DFT results

Al1 Co1 O6 Pr2 in R-3 by r2SCAN, under hydrostatic pressure -> hydrostatic bulk modulus 208 GPa
Rb3AuC4 in R-3m by r2SCAN, under hydrostatic pressure -> hydrostatic bulk modulus 18 GPa
K2 O12 S1 Ti6 in C2/m by r2SCAN+rVV10, under hydrostatic pressure -> hydrostatic bulk modulus 39 GPa
Cd1 F6 Mg2 in R-3 by r2SCAN+rVV10, under hydrostatic pressure -> hydrostatic bulk modulus 28 GPa
Ba2 O6 Pa1 Sc1 in Fm-3m by r2SCAN -> hydrostatic bulk modulus 139 GPa, maximum zone-center phonon frequency without the nonanalytic correction 777 cm⁻¹
B1 Ca3 N3 in P4/mmm by r2SCAN, under hydrostatic pressure -> hydrostatic bulk modulus 88 GPa
La1 Na1 O2 in I41/amd by r2SCAN+rVV10, under hydrostatic pressure -> hydrostatic bulk modulus 76 GPa
TiMn5Ga3Sn in Cm by r2SCAN+rVV10, under hydrostatic pressure -> hydrostatic bulk modulus 84 GPa
Ag2 Ga1 Mn1 O4 in C2/m by r2SCAN, under hydrostatic pressure -> hydrostatic bulk modulus 140 GPa
B3 Cr2 Mn1 in Cmcm by r2SCAN, under hydrostatic pressure -> hydrostatic bulk modulus 255 GPa
Au1 Cu1 I2 in Cmme by r2SCAN+rVV10, under hydrostatic pressure -> hydrostatic bulk modulus 19 GPa
Cd1 Hg1 S2 in P3m1 by r2SCAN+rVV10, under hydrostatic pressure -> hydrostatic bulk modulus 62 GPa
tetragonal ZrO2 by r2SCAN, under hydrostatic pressure -> hydrostatic bulk modulus 182 GPa
Ba4 Cl3 I2 N1 in C2 by r2SCAN, under hydrostatic pressure -> hydrostatic bulk modulus 18 GPa
LuAuSn in F-43m by r2SCAN, under hydrostatic pressure -> hydrostatic bulk modulus 95 GPa
Al1 Li1 S2 in I-42d by r2SCAN, under hydrostatic pressure -> hydrostatic bulk modulus 49 GPa
Bi1 Br1 La4 O4 in Cmmm by r2SCAN, under hydrostatic pressure -> hydrostatic bulk modulus 64 GPa
Bi2 F7 Rb1 in Cmm2 by r2SCAN, under hydrostatic pressure -> hydrostatic bulk modulus 30 GPa
Mg(SO3F)2·2H2O in P-1 by r2SCAN+rVV10, under hydrostatic pressure -> hydrostatic bulk modulus 15 GPa